Within r2SCAN meta-GGA, HMn2O4 (Pmc21) is found to have a magnetic moment of 0.00 μB/atom. Mg2Sc3Si4Zr (Cmcm) was studied in r2SCAN meta-GGA, where its magnetic moment equals 0.00 μB/atom. Within DFT (PBE), B2BeMo (R-3m) is found to have a magnetic moment of 0.00 μB/atom. PoTe (R3) was studied in r2SCAN+rVV10, where its magnetic moment equals 0.00 μB/atom. Within r2SCAN+rVV10, K2ZrSnS4 (P2/c) is found to have a magnetic moment of 0.00 μB/atom. F6PdSn (R-3) was studied in r2SCAN meta-GGA, where its magnetic moment equals 0.00 μB/atom. VIr (Pmma) was studied in DFT (PBE), where its magnetic moment equals 0.19 μB/atom. AlCdInTe4 (I-4) was studied in HSE06 hybrid DFT, where its magnetic moment equals 0.00 μB/atom. matlockite (ClFPb) (P4/nmm) was studied in r2SCAN meta-GGA, where its magnetic moment equals 0.00 μB/atom. Cl4O4PbU2 (C2/m) was studied in r2SCAN+rVV10, where its magnetic moment equals 0.00 μB/atom. Within r2SCAN meta-GGA, CsLiO (I4/mmm) is found to have a magnetic moment of 0.00 μB/atom. Within r2SCAN meta-GGA, Fe6Ge4LiZn2 (P6/mmm) (remark: the magnetic order is undecided) is found to have a magnetic moment of 0.00 μB/atom.